First-principles data

Task: estimate the r2SCAN+U result for Y$_{4}$Cr$_{2}$NbSbO$_{14}$ in #12.
Answer: shear modulus 102 GPa and Young's modulus 259 GPa

Q: What does r2SCAN give for Cu$_{3}$NbTe$_{2}$S$_{2}$ in #35?
A: The bulk modulus B is 40 GPa.

Q: What does r2SCAN+U give for Ca2V2O7 in P-1?
A: The net spin moment is 0.00 μB per atom.

Task: estimate the r2SCAN result for Bi$_{6}$TeO$_{12}$ in #148.
Answer: average volume per atom 15.7 Å³/atom

Task: estimate the r2SCAN result for Na2CaTi3W3FeCo5As9 in P31m.
Answer: theoretical E$_{gap}$ 0.68 eV

Q: What does Boltzmann transport at a constant relaxation time (r2SCAN's bands fitted to HSE06's, with spin-orbit coupling) give for Ag3SbTe4 in I-42m (temperature: 300, bands: hse06)?
A: The intrinsic (undoped) thermoelectric power at 300 K is -44 μV/K.

Q: What does r2SCAN give for Ni$_{2}$CoIr$_{3}$S$_{8}$ in #166?
A: The E$_{form}$ is -0.50 eV atom⁻¹.

Q: What does AMSET (on HSE06's bands) give for OsAs$_{2}$P$_{2}$ in #14 (wavelength: 650, thickness: 1000, diameter: 20, bias: 1, gap: HSE06, bands: hse06)?
A: The μ$_{n}$ (photodiode) is 382.6 cm²/(V s) and the hole drift mobility in the photodiode is 173.9 cm²/(V s).